formula	system	method	remark	desorption energy of the etch product [eV]
adatom-bearing Ni(111)	reaction Ni(CO)* → Ni(CO)(g) at the added Ni atom (originally bonded to 3 Ni), 1.30 nm² surface cell	rev-vdW-DF2//r2SCAN+rVV10	not checked against measurements	2.87
(10-10) surface of LaCl<sub>3</sub>	reaction LaI2* + Cl* → La vacancy + LaClI2(g) at a top La atom (originally bonded to 8 Cl), 1.96 nm² surface cell	rev-vdW-DF2//r2SCAN+rVV10	not checked against measurements	4.65
sixfold-coordinated site on GaF<sub>3</sub>(01-12)	reaction Ga(Me2amd)* + 2 F* → Ga vacancy + GaF2(Me2amd)(g) (Me2amd = N,N'-dimethylacetamidinate) at a top Ga atom (originally bonded to 6 F), 2.01 nm² surface cell	rev-vdW-DF2//r2SCAN+rVV10	not checked against measurements	4.37
surface-fluorinated bixbyite In<sub>2</sub>O<sub>3</sub>(111) (F coverage: 3.4 atoms/nm²)	reaction In(OiPr)* + 2 F* → In vacancy + InF2(OiPr)(g) at a top In atom (originally bonded to 3 O and 3 F), 1.78 nm² surface cell	HSE06-D3(BJ)//r2SCAN+rVV10	not checked against measurements	6.59
(-111) surface of HfF<sub>4</sub>	reaction Hf(OCH3)3* + F* → Hf vacancy + HfF(OCH3)3(g) at a top Hf atom (originally bonded to 6 F), 1.78 nm² surface cell	r2SCAN+rVV10	not checked against measurements	3.70
β-ZrF<sub>4</sub> (100) surface	reaction Zr(OiPr)* + 3 F* → Zr vacancy + ZrF3(OiPr)(g) at a top Zr atom (originally bonded to 6 F), 1.54 nm² surface cell	RPBE//r2SCAN+rVV10	not checked against measurements	0.91
(10-14) CoCl<sub>2</sub> with one additional CoCl<sub>2</sub> unit	reaction Co(N2H4)* + 2 Cl* → CoCl2(N2H4)(g) at the added Co atom (originally bonded to 4 Cl), 1.49 nm² surface cell	rev-vdW-DF2//r2SCAN+rVV10	not checked against measurements; its electronic state is in doubt	1.92
(01-12) face of α-AlF<sub>3</sub> after addition of one AlF<sub>3</sub> formula unit	reaction Al(tfac)2* + F* → AlF(tfac)2(g) (tfac = trifluoroacetylacetonate) at the added Al atom (originally bonded to 5 F), 1.92 nm² surface cell	r2SCAN+rVV10	not checked against measurements	4.08
surface-fluorinated monoclinic ZrO<sub>2</sub>(-111) (F coverage: 18.0 atoms/nm²)	reaction ZrCl2* + 2 F* → Zr vacancy + ZrF2Cl2(g) at a top Zr atom (originally bonded to 6 F; already out on the surface, 6.4 Å from its lattice site), restructured surface, 1.33 nm² supercell	rev-vdW-DF2//r2SCAN+rVV10	not checked against measurements; the surface has many rebuilt forms, and lower ones may exist; the surface is metastable, as it has a lower form	1.94
Cl-covered monoclinic HfO<sub>2</sub>(-111), 9.2 Cl atoms/nm²	reaction Hf(OH)3* + Cl* → Hf vacancy + HfCl(OH)3(g) at a top Hf atom (originally bonded to 4 O and 3 Cl), 1.31 nm² surface cell	r2SCAN+rVV10	not checked against measurements; a state may be metastable; includes the strain of a crowded layer; may include a rearrangement of the surface	3.88
(110) surface of CuBr	reaction Cu(PMe3)2* + Br* → Cu vacancy + CuBr(PMe3)2(g) at a top Cu atom (originally bonded to 3 Br), 1.78 nm² surface cell	HSE06-D3(BJ)//r2SCAN+rVV10	not checked against measurements; a state may be metastable; the whole slab distorted, so it may not be the real surface	2.58
surface-fluorinated bixbyite Y<sub>2</sub>O<sub>3</sub>(111) (F coverage: 3.1 atoms/nm²)	reaction Y(OCH3)2* + F* → Y vacancy + YF(OCH3)2(g) at a top Y atom (originally bonded to 3 O and 3 F), 1.94 nm² surface cell	ωB97M-V//r2SCAN+rVV10	not checked against measurements	9.11
(111) surface of SrF<sub>2</sub>	reaction Sr(CH3COO)* + F* → Sr vacancy + SrF(CH3COO)(g) at a top Sr atom (originally bonded to 7 F), 1.29 nm² surface cell	ωB97M-V//r2SCAN+rVV10	not checked against measurements	6.29
(100) surface of LiF	reaction Li(dmae)* → Li vacancy + Li(dmae)(g) (dmae = 2-dimethylaminoethoxide) at a top Li atom (originally bonded to 5 F), 1.18 nm² surface cell	ωB97M-V//r2SCAN+rVV10	not checked against measurements	3.79
ScF<sub>3</sub>(100) (5-fold-coordinated site)	reaction Sc(OiPr)3* → Sc vacancy + Sc(OiPr)3(g) at a top Sc atom (originally bonded to 5 F), 1.62 nm² surface cell	HSE06-D3(BJ)//r2SCAN+rVV10	not checked against measurements; a state may be metastable; includes a rearrangement of the surface; the vacancy's form may be peculiar to r2SCAN+rVV10	5.64
adatom-bearing Fe(110)	reaction FeCl2(PMe3)* → FeCl2(PMe3)(g) at the added Fe atom (originally bonded to 4 Fe), 1.44 nm² surface cell	r2SCAN+rVV10	not checked against measurements; a ligand lies nearer to the terrace than to the adatom; a state may be metastable	4.12
MgF2(110)	reaction Mg(CH3COO)* + F* → Mg vacancy + MgF(CH3COO)(g) at a top Mg atom (originally bonded to 5 F), 1.58 nm² cell	rev-vdW-DF2//r2SCAN+rVV10	not checked against measurements	5.39
fluorinated α-Al<sub>2</sub>O<sub>3</sub>(0001) with 10.2 F/nm²	reaction Al(CH3COO)* + 2 F* → Al vacancy + AlF2(CH3COO)(g) at a top Al atom (originally bonded to 3 F and 3 O), restructured surface, 1.37 nm² supercell	r2SCAN+rVV10	not checked against measurements; the surface has many rebuilt forms, and lower ones may exist	5.66
(110) surface of α-PdCl<sub>2</sub>	reaction Pd(C2H5)2* → Pd vacancy + Pd(C2H5)2(g) at a top Pd atom (originally bonded to 4 Cl), 1.55 nm² surface cell	RPBE//r2SCAN+rVV10	not checked against measurements; a state may be metastable	0.37
(10-14) surface of MnCl<sub>2</sub>	reaction Mn(CH3COO)* + Cl* → Mn vacancy + MnCl(CH3COO)(g) at a top Mn atom (originally bonded to 5 Cl), 1.58 nm² surface cell	rev-vdW-DF2//r2SCAN+rVV10	not checked against measurements	2.41